DFT results

We ran CAM-B3LYP on TlHg2CsTeSe3 (#1) (remark: doubtful: it includes the strain energy of another functional's geometry) and found that its ΔH_mix relative to CsHg2TlTe4 (I222) and CsHg2TlSe4 (I222) is 4.376 meV per atom.